Calculated properties

formula; case; theory; remark; ΔE_seg for the most stable segregation site, bulk Rh substitutional reference (negative = attractive) [eV]
Ru at the Rh(111)/TiN(111) coincidence interface with N-terminated TiN; areal solute density 1/1.00 nm⁻², commensurate 16:13 surface cells, θ = 13.9°, ε(TiN) = -0.4%, -0.4%; r2SCAN; "not checked against measurements; an idealized interface, with no sites tried inside the TiN"; -0.12
manganese at the coincidence-lattice interface of rhodium (111) with the nitrogen-terminated (0001) face of WC-type TaN; areal solute density 1/1.00 nm⁻², commensurate 16:13 surface cells, θ = 13.9°, ε(TaN) = 1.5%, 1.5%; RPBE; "not checked against measurements; an idealized interface, with no sites tried inside the TaN"; -0.53
Zr at the fcc Rh Σ7 (321)[-111] symmetric tilt GB; 1 solute atom per 0.81 nm²; r2SCAN; this method missed its lab check; -0.41